r2SCAN meta-GGA gives tetragonal Rh₂CeB₂C (100) (space group No. 139) (t_film = 5.7 Å) (remark: doubtful: the average over energy may be far from the value at the Fermi level itself, and can even change the other way) a density of states N(E) averaged over approximately EF ± 0.2 eV of 1.495 states/eV per atom.
optPBE-vdW predicts that tetragonal gadolinium cuprate (space group No. 139) has a density of states N(E) averaged over approximately EF ± 0.2 eV of 0.102 states/eV per atom, a spin polarisation in the vicinity of the Fermi level of 3.70 % and a maximum atom-resolved spin moment of 6.759 μB.
HSE12s predicts that orthorhombic PdSr₂Ba (001) (space group No. 63) (t_film = 5.2 Å) has a density of states N(E) averaged over approximately EF ± 0.2 eV of 0.765 states/eV per atom.
r2SCAN meta-GGA gives tetragonal MgBa₈ (100) (space group No. 139) (t_film = 14.2 Å) a density of states N(E) averaged over approximately EF ± 0.2 eV of 1.453 states/eV per atom.
DFT-LDA predicts that tetragonal CrW₄Ta₃ (110) (space group No. 123) (t_film = 11.1 Å) has a density of states N(E) averaged over approximately EF ± 0.2 eV of 0.710 states/eV per atom.
DFT (PBEsol) predicts that tetragonal Ga₂In₃Te₃Se₂ (100) (space group No. 139) (t_film = 8.3 Å) has a density of states N(E) averaged over approximately EF ± 0.2 eV of 0.145 states/eV per atom.
DFT (PBEsol) gives tetragonal ordered Ta₃W₀.₅Mo₀.₅ (space group No. 139) a density of states N(E) averaged over approximately EF ± 0.2 eV of 1.069 states/eV per atom, a polycrystalline shear modulus in the Voigt-Reuss-Hill approximation of 56.47 GPa, a polycrystalline Young's modulus (Hill) of 156.4 GPa, a second-order elastic constant C11 of 311.6 GPa, a second-order elastic constant C12 of 201.3 GPa and a second-order elastic constant C13 of 173.6 GPa.
r2SCAN+SOC gives monoclinic TiSiNbGe₃ (100) (space group No. 5) (t_film = 6.4 Å) a density of states N(E) averaged over approximately EF ± 0.2 eV of 0.503 states/eV per atom.